Task: estimate the DD-RSH-CAM result for In on Hf's site in monoclinic HfO2 (P21/c) (remark: a charge may not be stable; this method missed its lab check).
Answer: trap level E_t − E_v (−/3−) 6.70 eV and trap depth E_c − E_t (−/3−) 0.09 eV

Q: What does r2SCAN give for the Ga vacancy in ZnGaInO4 (P2/m, No. 10) (ordered-cation model, ground-state structure for each q) (remark: a doubtful state; not checked against measurements)?
A: The trap level E_t − E_v (0/3−) is 0.66 eV, the ∂(ε(0/-3) − E_VBM)/∂P is -1 meV/GPa and the pressure derivative of the (0/-3) level depth below the conduction-band minimum is 21 meV/GPa.

Task: estimate the r2SCAN+rVV10 with HSE06 band edges result for H at the Te position in rhombohedral Sb2Te3 (R-3m, No. 166) (substitutional on Wyckoff letter c (multiplicity 6), antimony coordination number 3, mean neighbour distance 3.00 Å) (remark: an unsure finite-size correction; a lower state may be missing; spin-orbit coupling matters here, and is left out; a charge may not be stable; this method missed its lab check).
Answer: trap level E_t − E_v (+/−) 0.22 eV and trap depth E_c − E_t (+/−) 0.21 eV

Q: What does DD-RSH-CAM + a hydrogenic model with r2SCAN's band mass give for N in an interstitial position in rhombohedral GeTe (remark: a lower state may be missing; spin-orbit coupling matters here, and is left out; this method missed its lab check)?
A: The trap level E_t − E_v (0/−) is 0.00 eV and the trap depth E_c − E_t (0/−) is 0.55 eV.